First-principles data

Q: What does r²SCAN give for a neutral silicon antisite on the cobalt site (Si_Co) in ScRhCoSi₂ (I4̄m2, #119) (cell size N_atoms = 25)?
A: The avg. 1NN radial relaxation around the defect (+ outward, − inward) is 0.160 Å and the maximum host-atom displacement is 0.161 Å.

Task: estimate the r²SCAN result for a neutral vacancy on the rubidium sublattice (V_Rb) (14-fold site) in Rb₃As₂ (C2/c, #15) (cell size N_atoms = 30).
Answer: avg. 1NN radial relaxation around the defect (+ outward, − inward) -0.060 Å and maximum host-atom displacement 0.421 Å

Task: estimate the HSE06 result for a neutral gold antisite on the antimony site (Au_Sb) in ordered Cs₂AuAs₀.₅Sb₀.₅ (Amm2, #38) (cell size N_atoms = 32).
Answer: avg. 1NN radial relaxation around the defect (+ outward, − inward) 0.362 Å and maximum host-atom displacement 0.489 Å

Q: What does r²SCAN give for a neutral vacancy on the oxygen sublattice (V_O) (4-fold site) in RuCu₂O₅ (C2/m, #12) (cell size N_atoms = 32)?
A: The avg. 1NN radial relaxation around the defect (+ outward, − inward) is 0.121 Å and the maximum host-atom displacement is 0.555 Å.

Q: What does r²SCAN give for a neutral vacancy on the lanthanum sublattice (V_La) (next to 7 Ga and 4 La) in La₃Ga₃Al (P1̄, #2) (cell size N_atoms = 28)?
A: The avg. 1NN radial relaxation around the defect (+ outward, − inward) is -0.079 Å and the maximum host-atom displacement is 0.924 Å.

Q: What does r²SCAN give for a neutral Ba-on-Sr antisite in BaSr2S3 (P-3m1) (24-atom cell)?
A: The avg. 1NN radial relaxation around the defect (+ outward, − inward) is 0.071 Å and the maximum host-atom displacement is 0.072 Å.

Q: What does r²SCAN give for a neutral As-on-Ti antisite in TiCrAs (P-62m) (27-atom cell) (remark: doubtful)?
A: The avg. 1NN radial relaxation around the defect (+ outward, − inward) is -0.018 Å and the maximum host-atom displacement is 0.669 Å.

Q: What does r²SCAN give for a neutral Co vacancy in W6IrCo (Pm-3) (32-atom cell)?
A: The avg. 1NN radial relaxation around the defect (+ outward, − inward) is -0.029 Å and the maximum host-atom displacement is 0.032 Å.

Task: estimate the r²SCAN result for a neutral V-on-Ni antisite in VNi2Al (P4/mmm) (32-atom cell).
Answer: avg. 1NN radial relaxation around the defect (+ outward, − inward) 0.045 Å and maximum host-atom displacement 0.138 Å

Task: estimate the r²SCAN result for a neutral copper antisite on the tin site (Cu_Sn) in ordered SrCu₂Sn₀.₅Ge₁.₅ (P4̄m2, #115) (cell size N_atoms = 40).
Answer: avg. 1NN radial relaxation around the defect (+ outward, − inward) -0.066 Å and maximum host-atom displacement 0.170 Å

Task: estimate the r²SCAN result for a neutral Ta vacancy in TaIr3Al2 (P4/mmm) (24-atom cell).
Answer: avg. 1NN radial relaxation around the defect (+ outward, − inward) -0.044 Å and maximum host-atom displacement 0.089 Å

Q: What does r²SCAN give for a neutral vacancy on the aluminum sublattice (V_Al) in ScRhGaAl₄ (P4/mmm, #123) (cell size N_atoms = 28)?
A: The avg. 1NN radial relaxation around the defect (+ outward, − inward) is -0.039 Å and the maximum host-atom displacement is 0.230 Å.